DFT results

At the the study of a defect (r2SCAN, against HSE06's band edges, with one trapped carrier's self-interaction removed) level, a substitutional calcium impurity at the dysprosium site (CaDy) in cubic dysprosium oxide Dy2O3 (space group Ia-3, No. 206) shows an impurity formation energy for a Fermi level at the center of the band gap of -0.21 eV.
At the r²SCAN level, monoclinic scandium selenide Sc5Se6 (space group C2/m, No. 12) shows an elastic shear modulus of 49 GPa and a modulus of elasticity in tension of 119 GPa.
According to r2SCAN+rVV10, monoclinic As35 Ga17 In18 Mn1 Se1 (space group Pm, No. 6) has an average volume per atom of 25.3 A^3/atom.
According to HSE, monoclinic As1 P4 Y1 (space group P21/m, No. 11) has a theoretical smallest direct gap of 1.27 eV and a theoretical Eg (with SOC) of 0.78 eV.
According to r2SCAN+U, cubic magnesium molybdenum oxide Mg2MoO4 (space group Fd-3m, No. 227) has a formation energy of -2.51 eV/atom.
According to r2SCAN+rVV10, without spin-orbit coupling, at 300 K, rhombohedral calcium bismuth iodide Ca2BiI (space group R-3m, No. 166) has an electron effective mass for density of states calculations of 1.03 m₀ and a density of states effective mass of holes mdh of 1.61 m₀.
At the r²SCAN level, trigonal aluminum niobium oxide Al4Nb3O14 (space group P3, No. 143) shows a B0 of 202 GPa.
According to r²SCAN, tetragonal cesium gallium arsenide Cs3Ga13As10 (space group P42/mmc, No. 131) has an elastic shear modulus of 41 GPa and a modulus of elasticity in tension of 98 GPa.
According to r²SCAN, the (010) surface of Ni3Ir13 (space group Amm2) has a specific surface energy of 2.35 J/m2.
According to r2SCAN+rVV10, SrCdAs2 (space group Pnma) has a calculated density of 5.83 g/cm3, a decomposition energy (negative if stable) of 63 meV per atom, a cohesive energy (E_coh) of 3.13 eV/atom and a N(EF) of 0.13 per eV per atom.
According to r²SCAN, orthorhombic Mg1 O4 Si1 Sr1 (space group Pnma, No. 62) has a net magnetic moment μ of 0.00 μ_B/atom.
According to HSE, YAgO2 (space group R-3m) (remark: or more) has a minimum vertical separation between the two lowest conduction bands near the CBM (HSE06) of 3 eV.
According to r2SCAN+rVV10, CuAlCl4 (space group P-42c) has a net magnetic moment μ of 0.00 μ_B/atom.
According to r2SCAN+rVV10, tetragonal Rh-In-Sn compound RhIn2Sn (space group P42/mnm, No. 136) has a formation energy of -0.25 eV/atom.
According to r²SCAN, tetragonal Ba2 Ni7 S2 Sb8 Sc8 (space group P-4m2, No. 115) has an average volume per atom of 21.2 A^3/atom.
At the r2SCAN+rVV10 level, LiSc2Zr3Pt4AuPb2Sn3 (space group I-4m2) shows a formation energy of -0.97 eV/atom.
At the r²SCAN level, the tetragonal copper titanium ruthenium oxide CuTiRuO6(110) surface (space group P42nm, No. 102) shows a specific surface energy of 0.64 J/m2.
According to r2SCAN+rVV10, triclinic As1 Hg1 I1 O3 (space group P-1, No. 2) has an average volume per atom of 20.0 A^3/atom.
At the optB88-vdW level, Ga2SbSe (space group P-3m1) shows a formation energy of -0.27 eV/atom.
According to r²SCAN, orthorhombic Re-Co-Os compound Re2CoOs (space group Cmcm, No. 63) has a calculated density of 19.39 g/cm3, a decomposition energy (negative if stable) of 15 meV per atom, a cohesive energy (E_coh) of 7.03 eV/atom and a N(EF) of 0.37 per eV per atom.
According to r²SCAN, tetragonal cesium rhodium antimonide CsRh8Sb5 (space group P4/mmm, No. 123) has a net magnetic moment μ of 0.00 μ_B/atom.
According to r²SCAN, BeZrN2 (space group P3m1) has a theoretical band gap of 2.31 eV.
At the r²SCAN level, orthorhombic potassium rhodium phosphide KRh5P3 (space group Cmcm, No. 63) shows a net magnetic moment μ of 0.00 μ_B/atom.
According to r²SCAN, monoclinic potassium iridium oxide K6Ir2O9 (space group P21/c, No. 14) has a site magnetic moment (max.) of 0.68 μ_B, a magnetization of 0.00 T and an energy change from FM to the most stable non-FM ordering of -4 meV per magnetic atom.